Simulation summary

Q: What does optB88-vdW//r2SCAN+rVV10 give for the reaction HfCl4 → HfCl3* + Cl* at a full inhibitor layer of (tert-butyl)(dimethylamino)dimethylsilane (bound by SiMe2(tBu)(NMe2) → SiC8H20N* + ½ H2; 2.0 per nm²) on bare W(110) (1.48 nm² cell) (remark: not checked against measurements; from a constrained structure, not a true saddle; the inhibitors move aside, over an unknown barrier; the top may be a constrained point on the way into the layer)?
A: The transition-state energy (relative to the separated reactants) is 0.97 eV and the shift of the transition-state energy by the inhibitor (inhibited less uninhibited surface, each at its best site) is 3.42 eV.

Task: estimate the optB88-vdW//r2SCAN+rVV10 result for an inhibitor layer of diethyl disulfide (bound by Et2S2 → 2 C2H5S*) on clean copper (111) surface (in-plane cell area 1.48 nm²) (remark: r2SCAN+rVV10 missed its lab check on layers' densities and losses).
Answer: saturation coverage (until sites run out or further molecules gain over 1.3 eV less than the first) 2.7 molecules per nm²